DFT results

r2SCAN gives an isolated Sb impurity in Hf$_{2}$SnN MAX phase (P6$_{3}$/mmc) a solution energy of Sb on the Sn site of 0.27 eV, an enthalpy of solution of Sb substituting for Sn at the solubility limit of 0.73 eV and a misfit volume of substitutional antimony on the tin sublattice of -1.3 Å³.